LAK on r2SCAN geometries gives an O atom (bonded to 1 In and 3 Zn; to 1 In and 2 Zn without the defect; 2.73 Å from the defect) at interstitial H (charge -1; as H on metal; nearest metals In at 1.8 Å, Ga at 2.7 Å, Ga at 2.7 Å, Zn at 2.8 Å and Zn at 2.9 Å) in amorphous In-Ga-Zn-O (In:Ga:Zn = 1:3:2) (remark: such values missed their lab check; a learned potential made the glass; usually not the lowest form at this charge) a ¹⁷O QCC (C_Q) of -2.47 MHz. DFT (r2SCAN) gives an O atom (neighbours Ga at 1.81 Å (which has 4 O), In at 2.13 Å (5 O), In at 2.19 Å (5 O); 2.43 Å from the defect) at interstitial H (charge -1; as H on metal; nearest metals In at 1.8 Å, In at 2.0 Å, In at 2.9 Å, Zn at 3.0 Å and Zn at 3.0 Å) in amorphous In-Ga-Zn-O (In:Ga:Zn = 1:1:2) (remark: such values missed their lab check; a learned potential made the glass; usually not the lowest form at this charge; includes a lasting rearrangement of the glass) a ¹⁷O QCC (C_Q) of 3.80 MHz and an asymmetry parameter η of the electric field gradient tensor of 0.54. HSE06 on r2SCAN geometries gives an O atom (bonded to 2 Ga and 1 Zn; 2.64 Å from the defect) at interstitial H (charge -1; as a hydroxyl; nearest metals Zn at 2.5 Å, Ga at 2.7 Å, In at 2.9 Å, Ga at 3.3 Å and Ga at 3.6 Å) in reduced-density amorphous InGaZnO4 (ρ = 5.24 g cm⁻³) (remark: such values missed their lab check; a learned potential made the glass; metals trap two of the electrons, and in HSE06 such forms are almost never as stable as charge +1; includes a lasting rearrangement of the glass) a ¹⁷O QCC (C_Q) of 3.80 MHz. r2SCAN with semicore states predicts that an O atom (bonded to 3 Ga at 1.85 to 2.00 Å) in amorphous Ga-Zn-O with Ga:Zn = 2:1 (defect-free, quenched sample 2) (remark: such values missed their lab check; a learned potential made the glass) has a ¹⁷O QCC (C_Q) of 4.83 MHz. LAK on r2SCAN geometries predicts that an O atom (bonded to 2 Ga and 1 Zn at 1.86 to 1.96 Å) in amorphous Ga-Zn-O with Ga:Zn = 1:1 (defect-free, quenched sample 2) (remark: such values missed their lab check; a learned potential made the glass) has a ¹⁷O QCC (C_Q) of 4.59 MHz. HSE06 on r2SCAN geometries gives an O atom (bonded to 1 In, 1 Ga and 1 Zn at 1.83 to 2.02 Å) in amorphous In-Ga-Zn-O (In:Ga:Zn = 4:2:3) (defect-free, quenched sample 2) (remark: such values missed their lab check; a learned potential made the glass) a ¹⁷O QCC (C_Q) of 5.15 MHz. HSE06 on r2SCAN geometries predicts that an O atom (bonded to 4 In at 2.09 to 2.24 Å) in In2O3 (amorphous) (defect-free, quenched sample 1) (remark: such values missed their lab check; a learned potential made the glass) has a ¹⁷O QCC (C_Q) of 3.04 MHz. LAK on r2SCAN geometries predicts that an O atom (bonded to 2 In and 1 Zn; 3.11 Å from the defect) at an O vacancy holding one H (charge -1; as H on metal; the missing O was bonded to 1 In, 1 Ga and 2 Zn; nearest metals Zn at 2.0 Å, In at 2.1 Å, Zn at 2.3 Å, Ga at 2.4 Å and Zn at 2.9 Å) in amorphous In-Ga-Zn-O (In:Ga:Zn = 5:1:6) (remark: such values missed their lab check; a learned potential made the glass; it may ionize in a larger cell; metals trap two of the electrons, and in HSE06 such forms are almost never as stable as charge +1) has a ¹⁷O QCC (C_Q) of 3.82 MHz. r2SCAN with semicore states predicts that an O atom (bonded to 3 In at 2.05 to 2.15 Å) in amorphous In-Ga-O with In:Ga = 2:1 (defect-free, quenched sample 2) (remark: such values missed their lab check; a learned potential made the glass) has a ¹⁷O QCC (C_Q) of 4.46 MHz. DFT (r2SCAN) gives an O atom (bonded to 2 In and 1 Zn; 3.23 Å from the defect) at an O vacancy (charge 0; the missing O was bonded to 2 In and 2 Zn; nearest metals Zn at 1.6 Å, Zn at 1.8 Å, In at 1.9 Å, In at 2.8 Å and Zn at 2.9 Å) in amorphous In-Zn-O with In:Zn = 1:3 (remark: such values missed their lab check; a learned potential made the glass) a ¹⁷O QCC (C_Q) of -3.01 MHz and an asymmetry parameter η of the electric field gradient tensor of 0.88. LAK on r2SCAN geometries predicts that an O atom (bonded to 1 In and 3 Ga; 3.34 Å from the defect) at interstitial H (charge +1; as a hydroxyl; nearest metals Ga at 2.3 Å, Zn at 2.4 Å, Ga at 2.5 Å, Ga at 2.9 Å and In at 3.3 Å) in amorphous In-Ga-Zn-O (In:Ga:Zn = 2:1:2) (remark: such values missed their lab check; a learned potential made the glass; includes a lasting rearrangement of the glass) has a ¹⁷O QCC (C_Q) of -2.21 MHz. LAK on r2SCAN geometries gives an O atom (bonded to 2 In and 2 Zn at 2.00 to 2.33 Å) in amorphous In-Zn oxide (In:Zn = 1:1) (defect-free, quenched sample 1) (remark: such values missed their lab check; a learned potential made the glass) a ¹⁷O QCC (C_Q) of 1.70 MHz.